DFT results

bare Ag(111), ordered monolayer of the phosphonic acid C11H25O4P (R-PO(OH)2 → RPO3H* + ½ H2, R = 11-hydroxyundecyl), 4.63 molecules per nm², 1 per cell | rev-vdW-DF2 | number of gauche bonds in the tails: 0 per cell | mean number of bonds to the surface: 3 per molecule | mean bond length from the molecule's O to the surface's Ag: 2.40 Å